DFT results

crystal & space group & system & theory & remark & result & expt. \\
\hline
monoclinic AgAuIn$_2$ & #14 & superlattice period 2 + 2 & HSE & - & N(E) within ~0.4 eV of E$_F$ 0.293 states/eV per atom & - \\
monoclinic MnGaB & #12 & - & AM05 & - & N(E) within ~0.4 eV of E$_F$ 0.434 states/eV per atom & - \\
monoclinic ordered Al$_{0.5}$Ga$_{0.5}$ & #12 & superlattice period 2 + 2 & r²SCAN+D3(BJ) & - & N(E) within ~0.4 eV of E$_F$ 0.348 states/eV per atom & - \\
HfTiGe & P4/nmm & - & GGA-PBEsol & - & N(E) within ~0.4 eV of E$_F$ 0.764 states/eV per atom & - \\
tetragonal LaCuAuGa$_2$ & #119 & - & HSE & - & N(E) within ~0.4 eV of E$_F$ 0.453 states/eV per atom & - \\
3R-NbSe2 & R3m & - & rev-vdW-DF2 & - & N(E) within ~0.4 eV of E$_F$ 0.746 states/eV per atom; Hill shear modulus 24.06 GPa; E$_{Hill}$ 61.07 GPa; elastic stiffness constant C$_{11}$ 140.0 GPa; elastic stiffness constant C$_{12}$ 46.28 GPa; elastic stiffness constant C$_{13}$ 11.34 GPa & - \\
orthorhombic MnFePtNi$_3$ & #47 & superlattice period 2 + 2 & r²SCAN & - & N(E) within ~0.4 eV of E$_F$ 0.789 states/eV per atom; spin polarization near E$_F$ -47.40 %; maximum spin magnetic moment on a single atom 3.652 Bohr magnetons & - \\
B2 NdHg & - & - & r²SCAN+SOC & doubtful: differences from other cells or methods may come from unequal k-meshes, smearings or other settings & N(E) within ~0.4 eV of E$_F$ 1.910 states/eV per atom; maximum spin magnetic moment on a single atom 3.134 Bohr magnetons; maximum on-site orbital magnetic moment (absolute value) 1.109 Bohr magnetons & - \\
tetragonal TaWN & #129 & - & mBEEF & - & N(E) within ~0.4 eV of E$_F$ 0.264 states/eV per atom & - \\
tetragonal MnCu$_4$ZnIn$_2$ & #123 & - & GGA-PBEsol & - & N(E) within ~0.4 eV of E$_F$ 0.368 states/eV per atom; spin polarization near E$_F$ -22.81 %; maximum spin magnetic moment on a single atom 3.493 Bohr magnetons & - \\
cubic TaRuCoAl & #216 & - & optB88-vdW & - & N(E) within ~0.4 eV of E$_F$ 0.624 states/eV per atom; spin polarization near E$_F$ 31.98 %; maximum spin magnetic moment on a single atom 0.742 Bohr magnetons & - \\
tetragonal RhCu$_3$ & #139 & - & GGA-PBEsol & - & N(E) within ~0.4 eV of E$_F$ 0.831 states/eV per atom & - \\
rhombohedral MgSc$_2$O & #166 & - & HSE & - & N(E) within ~0.4 eV of E$_F$ 0.462 states/eV per atom & - \\
tetragonal ZrNbAl & #129 & - & DFT-LDA & - & N(E) within ~0.4 eV of E$_F$ 0.896 states/eV per atom & - \\
monoclinic SnBiTe$_3$ & #11 & - & r²SCAN+rVV10 & - & N(E) within ~0.4 eV of E$_F$ 0.423 states/eV per atom & - \\
tetragonal PtNi$_4$ & #87 & - & TPSS & - & N(E) within ~0.4 eV of E$_F$ 1.391 states/eV per atom; spin polarization near E$_F$ -61.66 %; maximum spin magnetic moment on a single atom 0.689 Bohr magnetons & - \\
hexagonal WAl$_5$ & #182 & - & BLYP & - & N(E) within ~0.4 eV of E$_F$ 0.194 states/eV per atom & - \\
tetragonal Ti$_4$CdAu & #123 & superlattice period 1 + 1 & WC & - & N(E) within ~0.4 eV of E$_F$ 0.857 states/eV per atom & - \\
VZnAlGa & Pmm2 & 4 + 4 superlattice & vdW-DF & - & N(E) within ~0.4 eV of E$_F$ 0.579 states/eV per atom & - \\
orthorhombic MnCu & #47 & superlattice period 1 + 1 & GGA-PBEsol & - & N(E) within ~0.4 eV of E$_F$ 1.005 states/eV per atom; spin polarization near E$_F$ -1.85 %; maximum spin magnetic moment on a single atom 2.570 Bohr magnetons & - \\
tetragonal TaNbPd & #125 & superlattice period 2 + 2 & r²SCAN & - & N(E) within ~0.4 eV of E$_F$ 0.870 states/eV per atom & - \\
FeSi2 & P4/mmm & - & rMS-RPBEl & - & N(E) within ~0.4 eV of E$_F$ 0.370 states/eV per atom & - \\
Z phase (NbCrN) & - & - & vdW-DF-cx & - & N(E) within ~0.4 eV of E$_F$ 0.384 states/eV per atom & - \\
L10 NiFe & #123 & - & r²SCAN-L & - & N(E) within ~0.4 eV of E$_F$ 0.646 states/eV per atom; spin polarization near E$_F$ -42.75 %; maximum spin magnetic moment on a single atom 2.658 Bohr magnetons & Fe0.5Ni0.5 (alloy, Fm-3m): ordered moment 2.6 μB (for Fe, neutron diffraction and magnetometry) \\
tetragonal Cr$_4$Ga & #87 & - & DFT-LDA & - & N(E) within ~0.4 eV of E$_F$ 0.679 states/eV per atom & - \\
monoclinic Ca$_2$AuO$_3$ & #12 & - & OFR2 & - & N(E) within ~0.4 eV of E$_F$ 0.089 states/eV per atom & - \\
tetragonal TiCo$_2$Rh & #123 & - & DFT-LDA & - & N(E) within ~0.4 eV of E$_F$ 1.234 states/eV per atom & - \\
trigonal Co$_2$AlSi$_2$ & #164 & - & HSE & - & N(E) within ~0.4 eV of E$_F$ 0.232 states/eV per atom & - \\
tetragonal LaZnAlGaGe & #99 & superlattice period 1 + 1 & MS1 & - & N(E) within ~0.4 eV of E$_F$ 0.428 states/eV per atom & - \\
La2Rh2Pd2BiSbAs2 & P21/m & 2 + 2 superlattice & r²SCAN & - & N(E) within ~0.4 eV of E$_F$ 0.412 states/eV per atom & - \\
rhombohedral Pt$_3$Cu$_2$ & #166 & - & r²SCAN+D3(BJ)-ATM & - & N(E) within ~0.4 eV of E$_F$ 0.758 states/eV per atom & - \\
cubic Cr$_6$CuPt & #200 & superlattice period 1 + 1 & GGA-PBEsol & - & N(E) within ~0.4 eV of E$_F$ 1.225 states/eV per atom & - \\